First-principles data

a collision-limit estimate on ωB97M(2)//PBE0-D3(BJ) run on gas-phase reaction GeMe(OH)3 → GeMe(OH)2 + OH (remark: not checked against measurements) finished: log10 of an upper bound on the high-pressure rate constant in s⁻¹ at 200 °C = -31.2, log10 of an upper bound on the high-pressure rate constant in s⁻¹ at 300 °C = -22.5, log10 of an upper bound on the high-pressure rate constant in s⁻¹ at 400 °C = -16.4
r2SCAN run on Σ5 (790)/(11 -3 0)[001] asymmetric tilt grain boundary in bcc Ta (remark: this method missed its lab check) finished: excess energy of the grain boundary per unit area = 1.582 J/m^2, excess volume per unit area = 0.21 angstrom
HSE06 run on amorphous InGaZnO4 (quenching rate = 270 K/ps) with one O atom replaced by Cl, site mean (remark: a learned potential made the glass; not checked against measurements; some of its traps are shallow in r2SCAN, and may ionise in a larger cell) finished: (1−/1+) charge transition level below the CBM = -0.40 eV
TASK run on SiO2/Si0.5Ge0.5(001) strained to Si, Si dangling bond (backed by two Si and one Ge, a centre of the Pb family) with B in place of the Si near the interface, distance from interface 1 into the Si0.5Ge0.5: 0.9 Å (remark: one site in one model; shallow levels aren't counted) finished: equilibrium charge state with EF = E_VBM of Si0.5Ge0.5 = 0.00 e, q(EF = E_CBM), Si0.5Ge0.5 = -1 e